crystal  case  functional  remark  Ru-F distance at the transition state (a bond that the reaction forms) [Å]  Ru-F distance at the transition state (a bond that the reaction breaks, shorter of two) [Å]  Ru-F distance at the transition state (a bond that the reaction breaks, longer of two) [Å]  lower bound on the transition state's imaginary frequency [cm-1]
(0001) surface of ruthenium carrying 4.0 F per nm² on the terrace  etch step *RuO2 + *F → RuO2F(g) (the Ru is an adatom, and takes F from the terrace), 1.01 nm^2 surface supercell  r2SCAN+rVV10  a structure isn't fully relaxed; the saddle covers only part of the step  3.03  2.04  3.91  71